First-principles data

Formula	Symmetry	Theory	G [GPa]	Young's modulus [GPa]
ordered Hf0.25Zr0.75N	Pm-3m	PBEsol	164	410